Calculations on oxygen vacancy near the a-HfO<sub>2</sub>/a-InGaZn<sub>4</sub>O<sub>7</sub> interface (5.4 Å deep in the a-HfO<sub>2</sub> layer measured from interface 1, bonded to 3 Hf) with HISS (remark: one site in one model; one charge is only metastable; the glass itself may hold the carrier; the same calculation in HSE06 missed its lab check) yield a transition level above valence band of amorphous InGaZn4O7 (+1/0) of 4.08 eV.
With HSE06, we obtain for oxygen vacancy near the a-Al<sub>2</sub>O<sub>3</sub>/a-InGaZn<sub>4</sub>O<sub>7</sub> interface (within non-crystalline InGaZn<sub>4</sub>O<sub>7</sub>, 1.0 Å from interface no. 1) (remark: one site in one model; one charge is only metastable; the glass itself may hold the carrier; a lower structure may be missing; this method missed its lab check) a transition level above valence band of amorphous InGaZn4O7 (+2/+1) of 3.21 eV and a transition level above valence band of amorphous InGaZn4O7 (+2/0) of 2.54 eV.